Simulation summary

## perovskite CaTiO3 with 1 Bi for Ca and 1 Sc for Ti in 8 formula units, one quasi-random cell, stress-free
r²SCAN+rVV10 results
remark: not checked against measurements; the perovskite cell's tilts and polarity may come from its cation order
energy with respect to 0.875 CaTiO3 + 0.125 BiScO3 in their perovskite phases: 54.4 meV per formula unit